Simulation summary

formula, symmetry, method, formation energy [eV atom⁻¹]
Bi2HfNiO6, P2_1/c, r²SCAN+U, -2.0
CN2NdO2Pr, P3m1, DFT (r2SCAN), -2.3